Computed values

| formula | symmetry | case | theory | remark | ΔE$_{f}$ [eV] |
|---|---|---|---|---|---|
| zincblende Si$_{0.5}$Ge$_{0.5}$ | - | neutral Ge$_{Si}$ defect, supercell size: 32 atoms, chemical potential limit: Si-rich | PBE | doubtful: it includes the strain energy of another functional's geometry | -0.04 |
| defect chalcopyrite zinc gallium sulfide | - | neutral S$_{i}$ defect, 35-atom simulation cell, with respect to the elemental phases | LAK | doubtful: it includes the strain energy of another functional's geometry | 2.82 |
| Zn$_{2}$MgTe$_{3}$ | Cm | neutral V$_{Te}$ defect (site 1 of 6), 36-atom simulation cell, with respect to the elemental phases | PBEsol | - | 3.15 |
| ordered Hf$_{0.5}$Zr$_{0.5}$O$_{2}$ | P2$_{1}$/m | neutral V$_{Hf}$ defect, 24-atom simulation cell, with respect to the elemental phases | PBE | doubtful: it includes the strain energy of another functional's geometry | 16.06 |
| PdCs$_{2}$I$_{6}$ | Fm$\bar{3}$m | neutral V$_{Cs}$ defect, 36-atom simulation cell, with respect to the elemental phases | PBE | doubtful: it includes the strain energy of another functional's geometry | 3.74 |
| KBBF (Be$_{2}$KBO$_{3}$F$_{2}$) | - | neutral V$_{B}$ defect, 36-atom simulation cell, with respect to the elemental phases | PBE | - | 11.37 |
| PtBaP | P2$_{1}$3 | neutral V$_{Pt}$ defect, 24-atom simulation cell, with respect to the elemental phases | r2SCAN | - | 1.93 |
| ZrBr$_{3}$ (zirconium(III) bromide) | P6$_{3}$/mcm | neutral V$_{Br}$ defect, supercell size: 24 atoms, chemical potential limit: Zr-rich | LDA | - | 1.75 |
| defect chalcopyrite zinc indium selenide | - | neutral O$_{i}$ defect, biaxially strained by -1% in the (001) plane, supercell of 35 atoms, pure-element chemical potentials | r2SCAN | doubtful: it includes the strain energy of another functional's geometry | -0.13 |
| AlGa3P4 | P-43m | neutral P vacancy, 32-atom cell, from the pure elements | PBEsol | - | 3.67 |
| AgSnSe$_{2}$ (silver tin diselenide) | R$\bar{3}$m | neutral V$_{Sn}$ defect, 28-atom simulation cell, with respect to the elemental phases | PBEsol | doubtful: it includes the strain energy of another functional's geometry | 1.92 |
| Nb$_{2}$PdS$_{3}$Se$_{3}$ | - | neutral V$_{Se}$ defect (site 1 of 3) in a sheet, 27-atom simulation cell, with respect to the elemental phases | PBEsol | - | 2.23 |